Calculated properties

According to DFT (r2SCAN), the silicon-fluorine pair (Si$_{\mathrm{C}}$–F$_{\mathrm{i}}$) in 4H-carborundum (space group P6$_{3}$mc, #186) (on the quasi-cubic site of C, net spin 1 μB at charge +2 and 0 μB at charge +1, in a metastable form at charge +1) (remark: one charge is never the lowest (negative U); one charge would lose its carrier to a band; such energies were too low in their lab check) has a vertical emission energy if radiative (electron capture at charge +2) of 1.86 eV and a vertical photoionization energy (hole release from charge +2) of 0.75 eV.
At the hybrid DFT (HSE06) level, the carbon-vacancy pair (C$_{\mathrm{O}}$–V$_{\mathrm{O}}$) in m-hafnium(IV) oxide (on the O site with 4 Hf neighbours at a mean 2.20 Å and the O site with 3 Hf neighbours at a mean 2.08 Å, net spin 0 μB at charge 0 and 1 μB at charge -1) (remark: the host also self-traps holes; such energies were too low in their lab check) shows a vertical emission energy if radiative (hole capture at charge -1) of 3.46 eV and a vertical photoionization energy (hole release from charge 0) of 5.57 eV.